In2GaBBi2Sb2 (Pmm2) | LDA | volume 29 Å³ per atom
LaAu4Pd (F-43m) | r2SCAN | ρ(300 K) 53 μΩ-cm
Pb3GeSi6 (R3m) | HISS | volume 25 Å³ per atom
Rb2SrCd2O4 (C2/m) | r2SCAN+D3(BJ) | average high-frequency dielectric constant 3.510 | mean long-wavelength refractive index 1.873